DFT results

compound, symmetry, case, method, remark, result
hydroxylated m-HfO2(001) slab with 7.6 bridge-bonded OH per nm² of surface, -, "O atom (in C5HF6O2; bonded to C; accepting 2 H bonds from O) of reacted hexafluoroacetylacetone (enol) (split into C5HF6O2 (on Hf) and H (on O)), coverage 0.95 × 10¹⁴ cm⁻²", HSE06 ΔSCF on r2SCAN+rVV10 geometries, "its lab check passed, but had no case like this; other products may be lower", "O 1s core-level binding energy (CLBE, from the surface's pre-adsorption vacuum level, aligned to one measured peak) 536.89 eV; EB(O 1s) − EB(substrate O 1s) 1.58 eV"
GaN(0001) with 0.75 ML F (relative to top-layer Ga), -, "ligand transfer F* + Si(CH3)4 → CH3* + SiF(CH3)3, which hands CH3 to a top Ga atom (originally bonded to 3 N and 3 F), simulation cell with a 1.40 nm² cross-section parallel to the surface", HSE06-D3(BJ)//r2SCAN+rVV10, not checked against measurements; other bonds change too; the polar slab has an unscreened field, ΔE (separated reactants → separated products) -0.79 eV; E_des of the gaseous product 1.18 eV
the reaction CN* → C* + N* on Al-terminated Ni2Al3(10-11), -, -, rev-vdW-DF2, not checked against measurements, "reaction energy relative to isolated adsorbed species, without coadsorbate interactions -1.85 eV"
protolytic elimination of HCl from WCl4F2 + HF to form WCl3F3 in the gas phase, -, -, transition-state theory with Eckart tunneling on PW6B95-D3(BJ)//ωB97X-D3(BJ), the same calculation in ωB97M-V missed its lab check on rates, decadic logarithm of the reaction rate constant in cm³ per molecule per second at 100 °C in the high-pressure limit -22.9; decadic logarithm of the reaction rate constant in cm³ per molecule per second at 200 °C in the high-pressure limit -20.8; decadic logarithm of the reaction rate constant in cm³ per molecule per second at 300 °C in the high-pressure limit -19.4; decadic logarithm of the reaction rate constant in cm³ per molecule per second at 400 °C in the high-pressure limit -18.4
porous organosilicate glass (SiCOH) with a CH3:Si ratio of 2:3 (Si27C18O45H54 model), -, "reaction Si-O + CH3OH → Si-OCH3 + H-O of one molecule with one Si-O bond, cleavage of one 1.63 Å bond chosen for a low-lying product, between an attacked Si bonded to 3 O and 1 C and a leaving O bridging 2 Si at an angle of 138°", PBE0-D3(BJ) on r2SCAN+rVV10 geometries, the glass is a bond-switching model; the highest of 2 saddles; a higher saddle may lie on the way, calculated electronic gap of the cell at k = 0 in the transition state (TS) 7.03 eV
initially clean Rh(100) after adsorption of 0.9 I atoms per nm², -, simulation cell with a 1.15 nm² cross-section parallel to the surface, r2SCAN+rVV10, its electronic state is in doubt, "initial mean Bader charge of surface Rh later bonded to 1 added I -0.04 e; q_Rh from Bader analysis, averaged over surface Rh with 1 bonded added I, after modification -0.02 e; average initial length of the Rh–Rh back bonds left unbroken by the modification, for surface Rh atoms that bond to 1 added I 2.650 Å; ⟨d(Rh–Rh)⟩ of the intact back bonds after modification for surface Rh bonded to 1 of the added I atoms 2.677 Å"
a-InZnO (In:Zn = 5:1), -, "O atom (bonded to 3 In and 1 Zn at 1.98 to 2.28 Å), pristine, quenched model 5", r2SCAN with semicore states, such values missed their lab check; a learned potential made the glass, electric quadrupole coupling constant C_Q of the O-17 nucleus 1.58 MHz
Cu, Fm-3m, "adsorbed atomic P on the (100) surface, unreconstructed, with the step along [011], on the vicinal (9 -1 1) surface with terraces 11.4 Å wide, one P per 7.6 Å of step, with P at the step, bonded to 2 Cu of the step's edge and 2 Cu of the terrace", PBEsol, converged only to about 0.04 eV, ΔΦ relative to the clean surface 0.32 eV
zinc blende ZnO with Na on 4.17% of the cation sites and B on 4.17% of the cation sites, -, "stress-free, one quasi-random Zn44Na2B2O48 cell", LDA, not checked against measurements, a 4.461 Å
interstitial F at the coincidence interface of Al-terminated θ-CuAl2(001) with Ti(0001), -, "one solute per 1.08 nm² of interface, lattice-matched at 3:15 surface cells with a 15° twist, mismatch strain of 0.1% and -3.6% taken up by Ti", PBEsol, "not checked against measurements; an idealized interface, with no sites tried inside the Ti; the partner has distorted; may depend strongly on the coverage; the interface was relaxed in a higher electronic state", most negative segregation energy from an interstitial site in bulk CuAl2 (negative if segregation is favoured) -0.57 eV
alpha-quartz SiO2, P3221, "B on Si's site next to interstitial K, charge +1, spin 1/2, about C1 symmetry, nucleus: Si with 4 O at 1.59 to 1.65 Å, 1.65 Å from the atom with the most spin", r2SCAN on HSE06 geometries, the isotropic part lacks core polarization, ²⁹Si isotropic hf coupling (Axx + Ayy + Azz)/3 37.6 MHz; ²⁹Si anisotropic hyperfine parameter b (with A∥ = a + 2b) -0.70 MHz
Zn4SeS3, P-43m, "F on S's site, an ordered alloy", r2SCAN with HSE06 band edges, the host's gap may be too narrow; this method missed its lab check, (-1/+1) charge transition level above the VBM 2.22 eV; (-1/+1) charge transition level below the CBM 0.82 eV
gas-phase abstraction Ti(N(CH3)2)2Cl2 + SiH3 → Ti(N(CH3)2)2Cl + SiH3Cl, -, -, r2SCAN-D4//ωB97X-D3(BJ), the same calculation in ωB97M-V missed its lab check on transition metals' reaction enthalpies, heat of reaction ΔH at 298 K 13.9 kJ/mol
aluminum nitride, -, "iron interstitial defect, q = +3, S = 1/2, no electron-phonon scattering, defect density 1e20 cm⁻³, orientational average", PBEsol (partly with r2SCAN force constants) + T-matrix and Boltzmann transport, the same calculation in r2SCAN missed its lab check on dopants that give free carriers; the defect's scattering is probably a little low; leaves out scattering by the defect's spin or reorientation, lattice contribution to the thermal conductivity at 200 K 200 W/(m·K); lattice contribution to the thermal conductivity at 400 K 107 W/(m·K); lattice contribution to the thermal conductivity at 600 K 76.2 W/(m·K)
rutile tin dioxide, -, "ruthenium replacing tin, total magnetic moment 3 μB for q = +1 and 2 μB for q = 0", r2SCAN, -, configuration-coordinate difference ΔQ between the q = +1 and q = 0 equilibrium geometries 1.37 amu^½ Å; maximum displacement of any atom between the q = +1 and q = 0 geometries 0.06 Å
a-GaZnO (Ga:Zn = 5:1), -, "Ga atom (neighbours O at 1.80, 1.81, 1.84 and 1.89 Å; nearest metal Ga at 3.13 Å; 2.36 Å from the defect) at interstitial H (charge +1; as a hydroxyl; nearest metals Ga at 2.4 Å, Zn at 2.5 Å, Zn at 2.5 Å, Ga at 2.6 Å and Ga at 2.8 Å)", LAK ΔSCF on r2SCAN geometries, "not checked against measurements; a learned potential made the glass; without the cell's charged background, about 0.2 eV higher per unit of positive charge", Ga 2p core-level binding energy shift relative to the Ga average in the defect-free film -0.19 eV
bare (110) face of RuAl, -, "C atom (bonded to 3 H and N; C-N 1.47 Å; one of 6 alike) of intact adsorbed Ti(NMe2)4, coverage 1.00 × 10¹⁴ cm⁻²", PBEsol ΔSCF on r2SCAN+rVV10 geometries, not checked against measurements, "core-level C 1s binding-energy shift (relative to C bonded to 3 H and N in gaseous Ti(NMe2)4, a mean over 8 such atoms, after adding the adsorbate-free surface's work function) -0.64 eV"
SiH2Cl2(a) → SiHCl2(a) + H(a) on Si-terminated t-WSi2(112) predosed to a coverage of 14.5 O atoms/nm², -, 1.24 nm² of surface per periodic cell, harmonic transition-state theory on optB88-vdW//rev-vdW-DF2, "the same calculation in rev-vdW-DF2 missed its lab check on clean surfaces' barriers; the surface itself rearranges; it may split as it lands; the layer has a lower arrangement that the search missed; the barrier may be too high, as the path starts above the reactants' lowest state; the layer rearranges into a higher form than its reference, and a lower one may exist; may include a further rebuilding of the surface", log10 of the forward rate constant in s⁻¹ at 200 °C -15.7; log10 of the forward rate constant in s⁻¹ at 300 °C -10.8; log10 of the forward rate constant in s⁻¹ at 400 °C -7.4
"(Ca, Nb)-codoped w-GaN with Ca on 25% and Nb on 12.5% of cation sites", -, "no applied stress, one SQS realization with cell contents Ga30Ca12Nb6N48, uniformly poled (one domain)", r2SCAN+rVV10, not checked against measurements, stiffness tensor element c11 207 GPa; stiffness tensor element c12 100 GPa; stiffness tensor element c13 87 GPa; stiffness tensor element c33 156 GPa; stiffness tensor element c44 42 GPa
a-In–Ga–Zn–O with cation ratio In:Ga:Zn = 3:2:1, -, "O atom (bonded to 1 In, 1 Ga and 1 Zn; 3.97 Å from the defect) at interstitial H (charge -1; as a hydroxyl; nearest metals Ga at 2.5 Å, In at 2.6 Å, Zn at 2.6 Å, Zn at 3.0 Å and In at 3.1 Å)", r2SCAN, "such values missed their lab check; a learned potential made the glass; it may ionize in a larger cell; metals trap two of the electrons, and in HSE06 such forms are almost never as stable as charge +1; includes a lasting rearrangement of the glass", electric quadrupole coupling constant C_Q of the O-17 nucleus 4.75 MHz; EFG tensor asymmetry 0.43
amorphous Ga-Zn oxide (Ga:Zn = 2:1), -, "O atom (bonded to 3 Ga and 1 Zn; to 2 Ga and 1 Zn without the defect; 3.94 Å from the defect) at an O vacancy (charge +2; the missing O was bonded to 2 Ga and 1 Zn; nearest metals Ga at 1.9 Å, Ga at 2.1 Å, Zn at 2.5 Å, Ga at 3.4 Å and Ga at 3.5 Å)", r2SCAN, such values missed their lab check; a learned potential made the glass, electric quadrupole coupling constant C_Q of the O-17 nucleus 3.87 MHz; EFG tensor asymmetry 0.19
Zr(NMe2)4 adsorbed on bare MgO(100), -, "coverage 0.71 per nm², intact", ωB97M-V//r2SCAN+rVV10, not checked against measurements, "adsorption energy, defined as E(adsorbate/surface) − E(surface) − E(free adsorbate) -2.06 eV"
glassy In2O3, -, "In atom (neighbours O at 2.08, 2.17, 2.17 and 2.34 Å; H at 1.76 Å; nearest metal In at 2.99 Å; 1.76 Å from the defect) at an O vacancy with one H 2.1 Å away (charge -1; as H on metal; the missing O was bonded to 3 In; the metals nearest to the vacant site are In at 1.6 Å, In at 1.8 Å, In at 2.1 Å, In at 3.6 Å and In at 3.8 Å)", LAK ΔSCF on r2SCAN geometries, "not checked against measurements; a learned potential made the glass; it may ionize in a larger cell; metals trap two of the electrons, and in HSE06 such forms are almost never as stable as charge +1; without the cell's charged background, about 0.2 eV higher per unit of positive charge", In 3d core-level binding energy shift relative to the In average in the defect-free film -0.06 eV
zinc-blende InP, F-43m, "Fe migration by the vacancy mechanism, path: the lowest for long-range travel, on In's site, paired with a vacancy of In, charge -3", HSE06, -, diffusion barrier 1.62 eV
a-InGaO (In:Ga = 1:2), -, "In atom (neighbours O at 2.04, 2.12, 2.15 and 2.30 Å; H at 1.81 Å; nearest metal Ga at 3.25 Å; 1.81 Å from the defect) at interstitial H (charge -1; as H on metal; nearest metals In at 1.8 Å, In at 1.9 Å, Ga at 2.6 Å, Ga at 3.0 Å and Ga at 3.1 Å)", r2SCAN, "such values missed their lab check, which had only other elements; a learned potential made the glass; usually not the lowest form at this charge; includes a lasting rearrangement of the glass", C_Q (e²qQ/h) of ¹¹⁵In -303 MHz; EFG tensor asymmetry 0.51
product complex for the gas-phase ligand-exchange reaction MoO(CH3)Cl3 + Al(CH3)3 → MoO(CH3)2Cl2 + Al(CH3)2Cl, -, singlet state, PW6B95-D3(BJ)//ωB97X-D3(BJ), not checked against measurements, "enthalpy minus the summed enthalpies of the isolated reactants, all at 298 K -126.6 kJ/mol"
amorphous In-Zn oxide (In:Zn = 1:5), -, "O atom (neighbours Zn at 1.86 Å (which has 3 O), Zn at 1.95 Å (4 O), Zn at 2.14 Å (4 O), In at 2.17 Å (5 O); 2.46 Å from the defect) at an O vacancy (charge +2; the missing O was bonded to 1 In and 3 Zn; nearest metals Zn at 2.0 Å, Zn at 2.2 Å, Zn at 2.5 Å, In at 2.6 Å and In at 3.3 Å), 1 eV broadening, energy scale calibrated to ZnO's measured peak", r2SCAN with half a core hole, not checked against measurements; a learned potential made the glass, absolute height of the 1st of 2 peaks in the oxygen K-edge absorption spectrum 0.71 Mb; O K-edge XAS peak cross-section (peak 2 of 2) 1.15 Mb
β-Ga2O3, C2/m, "Re on Ga's site, charge +2, spin 1, on the Ga site with 6 O at a mean 2.00 Å, about C1 symmetry, nucleus: Re with 6 O at 1.88 to 2.05 Å, part of the defect and with the most spin", PBEsol on HSE06 geometries, "transition-metal guests' couplings missed their lab check; the orbital term is left out, and may be large", anisotropic ¹⁸⁷Re hyperfine constant b (A∥ = a + 2b) 111 MHz
cubic ordered AlSb0.75As0.25, "P-43m, #215", "germanium replacing arsenic, alloy with an ordered atomic arrangement", r2SCAN+rVV10, -, QTAIM charge of the Ge atom with the defect in the -1 charge state -2.22 e
cubic boron phosphide, "F-43m, #216", "interstitial copper at the 30° Shockley partial with an phosphorus core, Burgers vector 1/6⟨112⟩, line along ⟨110⟩, glide plane (111), core structure: glide set, with its core atoms paired along the line, one defect per 12.8 Å of line", HSE06 on r2SCAN geometries, "the same calculation in r2SCAN missed its lab check in Si; includes the potential of a charged line, which depends on the cell", "binding energy to the dislocation (positive = attractive) for a mid-gap Fermi level, charge state -1 at the core and +1 in the bulk 1.44 eV; Eb to the dislocation (q = +1, Eb > 0 attractive) 1.04 eV"
monoclinic ZrO2, P21/c, "Tc on Zr's site, charge 0, spin 3/2, about C1 symmetry", r2SCAN on HSE06 geometries, -, net unpaired spin on all oxygen atoms combined 0.55 electrons; net unpaired spin on all technetium atoms combined 2.38 electrons; net unpaired spin on all zirconium atoms combined 0.07 electrons
cubic yttrium oxide, -, "tin replacing yttrium, 6-coordinate Y site, mean Y–O bond length 2.28 Å, spin-only moments 0 μB (charge -1) and 1 μB (charge -2)", HISS, one charge is never the lowest (negative U); from an extrapolated curve; such values missed their lab check, "structural relaxation energy of the q = -2 state from the atomic positions of the q = -1 state 1.40 eV; electron–phonon coupling strength (Huang–Rhys factor) in charge state -2, from the geometry of charge state -1 66"